Simulation summary

Calculations on MgTiSnO₅ (magnesium titanium tin oxide) [Cmc2₁] with GGA-PBE (remark: doubtful: it includes the strain energy of another functional's geometry) yield an energy of mixing from MgTi2O5 and MgSn2O5 in the Cmcm structure of 29.62 meV/atom.